Calculated properties

Compound; Symmetry; Method; Theoretical energy gap [eV]
Ba2ScBiNb2O9; Cmmm; hybrid DFT (HSE06); 0.00